Simulation summary

crystal  symmetry  case  functional  remark  result
Ga₄Al₂P₃As₃  Pm  neutral interstitial P, 24-atom cell, chemical potentials of the pure elements  HSE  doubtful: it includes the strain energy of another functional's geometry  ΔE_f 3.55 eV
AlVO₄ (aluminum vanadate)  Cmcm  -  PET-OMat-S (machine-learned potential)  -  Hill-averaged shear modulus G_H 79.23 GPa; Young's modulus (Voigt–Reuss–Hill average) 190.0 GPa; Poisson's ratio from the Hill-averaged bulk and shear moduli 0.199; longitudinal wave velocity of the polycrystalline aggregate 7.773 km s⁻¹; transverse elastic wave velocity in the polycrystal 4.766 km s⁻¹; elastic-constant Debye temperature T_D 698.8 K
Zr₂CoGe₂ (010) surface  C2/m  slab thickness = 3.9 Å  HSE  -  electron work function 4.30 eV
Na₃LuAs₂  C2/m  -  PET-OMAD-S (machine-learned potential)  -  incompressibility 40 GPa
SrO (strontium oxide)  -  (10-11) film, t ≈ 15 Å, outermost O atoms replaced with Se  GGA-PBEsol  -  average nearest-neighbor distance 2.481 Å; height difference Δz between the highest and lowest atoms 15.60 Å; nearest-neighbor distance between a substituted site and the rest of the film 2.785 Å
MnWIr₆  P6̄m2  -  vdW-DF2  not the ground state  magnetic moment per atom 0.32 μ_B/atom
TaTe4  C2/c  Rh substituting for Ta, 1 in 6  HSE  doubtful: it includes the strain energy of another functional's geometry  substitution energy E_sub 1.92 eV
VCrIr₆  P6̄m2  Ir-site Fe (site 2 of 2), substitution level 1/18  r2SCAN+rVV10  -  substitution energy E_sub 0.92 eV
KHI2  I4/mcm  (100) surface, 7.9 Å film  HSE  -  electron affinity (EA) 1.81 eV
ScRhPtIn  I4̄m2  -  HSE  -  theoretical VBM–CBM gap 0.00 eV
TaCu₂Al  P4mm  Al-site Ga, substitution level 1/8  MACE-MPA-0 (machine-learned potential)  -  substitution energy E_sub 0.29 eV
MgAg2GeSe4  I-4  (100) surface, 5.9 Å film  HISS  doubtful: it includes the strain energy of another functional's geometry  surface energy 0.40 J/m^2